Simulation summary

r²SCAN predicts that S substituting for Cu at the unstable stacking fault for 1/2[1-10] slip on (110) in cubic Cu (space group Fm-3m) has a Bader charge of S (on the site nearest the fault plane) of -0.78 e, a distance from S to its nearest atom (on the site nearest the fault plane) of 2.323 Å, a Bader charge of S (far from the fault) of -0.75 e, a distance from S to its nearest atom (far from the fault) of 2.558 Å and a relaxation volume (far from the fault) of 3.8 Å³.
r2SCAN+rVV10 predicts that the reaction Si2H5* + H* → SiH2* + SiH4(g) (elimination from an adsorbed fragment; the group's SiH3 leaves with the other site's H, and its Si atom bonds to that site) at the two atoms of one dimer (Si-Si2H5 and Si-H) on otherwise H-covered Si(001)-2×1 (2.36 nm² cell) has a length of the new Si-Si bond in the product of 2.32 Å.
DD-r2SCAN predicts that interstitial Au in α-quartz SiO2 (space group P3221) (net spin 1 μB at charge 0 and 0 μB at charge -1, in a metastable form at charge 0) (remark: one charge is never the lowest (negative U); such values missed their lab check) has a relaxation energy (charge 0, from the geometry of charge -1) of 1.03 eV, a Huang Rhys factor (charge 0, from the geometry of charge -1) of 31, an effective phonon energy (charge 0, along the 0/-1 configuration coordinate) of 25 meV, a relaxation energy (charge -1, from the geometry of charge 0) of 1.10 eV, a Huang Rhys factor (charge -1, from the geometry of charge 0) of 33 and an effective phonon energy (charge -1, along the 0/-1 configuration coordinate) of 26 meV.
DFT-LDA gives a 3-layer stack of BN in Ab Bc Ab stacking (sites lettered from the bottom, anions in capitals, in an applied vertical field D/ε0, positive upward, atoms held fixed, steps are vacuum above minus below, without the applied field's own drop) (remark: not checked against measurements) an electrostatic potential step at -2 V/nm of -1249.6 mV, an electrostatic potential step at -1 V/nm of -624.9 mV, an electrostatic potential step at -0.4 V/nm of -250.0 mV, an electrostatic potential step at 0 V/nm of 0.0 mV, an electrostatic potential step at 0.4 V/nm of 250.0 mV and an electrostatic potential step at 1 V/nm of 624.9 mV.